First-principles data

Ti<sub>3</sub>In in Pm-3n, neutral titanium-on-indium antisite, 32-site supercell, μ_In at the In-rich limit by r²SCAN+SOC → formation energy 1.29 eV
SrMg<sub>8</sub>Zn<sub>4</sub> in C2/m, neutral zinc-on-magnesium antisite (12-fold site), 26-atom cell, chemical potentials of the pure elements by PBEsol → formation energy -0.07 eV
Ca<sub>3</sub>Pt<sub>2</sub>Ni<sub>7</sub> in R-3m, neutral vacancy on the nickel sublattice (7-fold site), 36-atom cell, chemical potentials of the pure elements by HSE06 (remark: doubtful: it includes the strain energy of another functional's geometry) → formation energy 1.24 eV
Ti<sub>4</sub>Fe<sub>3</sub>Pd in P4/mmm, neutral vacancy on the iron sublattice (site 1 of 3), 32-atom cell, chemical potentials of the pure elements by MACE-MPA-0 (machine-learned potential) → formation energy 1.74 eV
ordered SnSi<sub>2.5</sub>Ge<sub>2.5</sub>C in P1, neutral germanium-on-silicon antisite (site 3 of 5), 28-atom cell, chemical potentials of the pure elements by r2SCAN → formation energy 0.29 eV
defect chalcopyrite HgGa<sub>2</sub>S<sub>4</sub>, neutral hydrogen interstitial, 35-atom cell, chemical potentials of the pure elements by PBEsol+D3(BJ) (remark: doubtful: it includes the strain energy of another functional's geometry) → formation energy 1.33 eV
Mg<sub>2</sub>PtGaO<sub>6</sub> in R3, neutral vacancy on the magnesium sublattice (site 1 of 2), 40-atom cell, chemical potentials of the pure elements by MACE-MPA-0 (machine-learned potential) → formation energy 7.61 eV
Y6NiSn2 in P-62m, neutral Y vacancy (14-fold site), 27-atom cell, from the pure elements by r2SCAN → formation energy 1.77 eV
Rb2Li2ZrTe4 in C2, neutral Li-on-Zr antisite, 36-atom cell, from the pure elements by r2SCAN → formation energy 2.87 eV
CuInCrS<sub>4</sub> in Imma, neutral vacancy on the indium sublattice, 28-atom cell, chemical potentials of the pure elements by MACE-MPA-0 (machine-learned potential) → formation energy 3.64 eV
ordered Mg<sub>0.75</sub>Zn<sub>0.25</sub>O in P-43m, neutral zinc-on-magnesium antisite, 32-atom cell, chemical potentials of the pure elements by HSE06 (remark: doubtful: it includes the strain energy of another functional's geometry) → formation energy 2.31 eV
Sc<sub>2</sub>AlNbO<sub>7</sub> in Cm, neutral vacancy on the oxygen sublattice (site 4 of 5), 33-atom cell, chemical potentials of the pure elements by r²SCAN+D3(BJ)-ATM → formation energy 6.34 eV
Ta<sub>3</sub>WS<sub>7</sub>Se in Cm, neutral interstitial sulfur, 36-atom cell, chemical potentials of the pure elements by rev-vdW-DF2 (remark: doubtful: it includes the strain energy of another functional's geometry) → formation energy 1.56 eV
SrPtAl<sub>6</sub> in P4/mmm, neutral interstitial strontium, 32-atom cell, chemical potentials of the pure elements by HSE06 (remark: doubtful: it includes the strain energy of another functional's geometry) → formation energy 2.76 eV
As<sub>2</sub>OS<sub>2</sub> in P1, neutral vacancy on the arsenic sublattice (site 4 of 4), 30-atom cell, chemical potentials of the pure elements by r²SCAN+rVV10 → formation energy 1.62 eV
Sc8As4S3 in C2/m, neutral Sc vacancy (next to 2 As and 3 S), 30-atom cell, from the pure elements by PET-MAD-S 1.6 (machine-learned potential) → formation energy 2.38 eV
H<sub>8</sub>CdCuO<sub>4</sub>Cl<sub>4</sub> in P-1, neutral interstitial cadmium, 36-atom cell, chemical potentials of the pure elements by PBEsol → formation energy -1.11 eV
Mg2In9Sn in P4/mmm, neutral In vacancy (site 2 of 4), 24-atom cell, from the pure elements by r2SCAN → formation energy 0.36 eV
SrCu<sub>2</sub>GeS<sub>4</sub> in P3<sub>2</sub>21, neutral interstitial sulfur, 24-atom cell, chemical potentials of the pure elements by PET-OMat-S+D3(BJ) (machine-learned potential) → formation energy 0.55 eV
ordered Ba<sub>0.25</sub>Ca<sub>0.75</sub>Al<sub>2</sub> in R3m, neutral vacancy on the aluminum sublattice (site 3 of 4), 48-atom cell, chemical potentials of the pure elements by mBEEF (remark: doubtful: it includes the strain energy of another functional's geometry) → formation energy 1.07 eV
Cd2Zn3S3Se2 in Imm2, neutral S interstitial, 30-atom cell, from the pure elements by HSE06 (remark: doubtful: it includes the strain energy of another functional's geometry) → formation energy 1.94 eV
Mg<sub>2</sub>Zn<sub>4</sub>S<sub>5</sub>Se in Cm, neutral vacancy on the magnesium sublattice (site 1 of 2), 36-atom cell, chemical potentials of the pure elements by PBEsol → formation energy 5.50 eV
Zr<sub>6</sub>RuTe<sub>2</sub> in P31m, neutral interstitial tellurium, 27-atom cell, chemical potentials of the pure elements by PET-OMAD-S (machine-learned potential) → formation energy 2.23 eV
Cs<sub>2</sub>PdAuO<sub>4</sub> in Amm2, neutral interstitial palladium, 32-atom cell, chemical potentials of the pure elements by PET-OMAD-S (machine-learned potential) → formation energy 0.52 eV
PbCd<sub>2</sub>Hg<sub>2</sub>Se<sub>5</sub> in P1, neutral vacancy on the cadmium sublattice (site 1 of 2), 30-atom cell, chemical potentials of the pure elements by HSE06 (remark: doubtful: it includes the strain energy of another functional's geometry) → formation energy 2.75 eV
ZrTi<sub>2</sub>N<sub>3</sub> in I4/mmm, neutral vacancy on the zirconium sublattice, 30-atom cell, chemical potentials of the pure elements by r2SCAN → formation energy 3.08 eV
NaInGe<sub>2</sub>O<sub>6</sub> in C2/c, neutral fluorine interstitial, 40-atom cell, chemical potentials of the pure elements by LDA (remark: doubtful: it includes the strain energy of another functional's geometry) → formation energy -0.10 eV
AuSnSb<sub>2</sub> in I-42d, neutral oxygen interstitial, 32-atom cell, chemical potentials of the pure elements by LDA (remark: doubtful: it includes the strain energy of another functional's geometry) → formation energy -1.44 eV
MgHg3S3Se in R3m, neutral Mg-on-Hg antisite (next to 3 S and 1 Se), 32-atom cell, from the pure elements by MS0 (remark: doubtful: it includes the strain energy of another functional's geometry) → formation energy -2.71 eV
Ti<sub>9</sub>VSi<sub>6</sub> in P312, neutral vacancy on the titanium sublattice (site 3 of 4), 32-atom cell, chemical potentials of the pure elements by HSE06 (remark: doubtful: it includes the strain energy of another functional's geometry) → formation energy 3.79 eV
MnHfF<sub>6</sub> in Fm-3m, neutral vacancy on the manganese sublattice, 32-atom cell, chemical potentials of the pure elements by r²SCAN+rVV10 (remark: doubtful: it includes the strain energy of another functional's geometry) → formation energy 8.07 eV
Y<sub>5</sub>AgCu<sub>2</sub> in I4/mcm, neutral vacancy on the copper sublattice, 32-atom cell, chemical potentials of the pure elements by r2SCAN → formation energy 1.09 eV